Simulation summary

According to HISS, low-density amorphous InGaZnO4 (4.75 g/cm³) with an O vacancy (mean over sites, EF = Ec, versus ½O2) (remark: a learned potential made the glass; not checked against measurements) has an energy of formation for charge state +2 of 5.15 eV and an energy of formation for charge state 0 of 3.66 eV.
According to r2SCAN+rVV10, AlN (wurtzite), Ga content 50% of cation sites (zero stress, single Al24Ga24N48 SQS, homogeneous polarization switching via the nonpolar h-BN-like phase) (remark: not checked against measurements) has a ferroelectric switching barrier of 394.5 meV per formula unit and a total energy change on polarization reversal with the dopant configuration frozen of 0.0 meV per formula unit.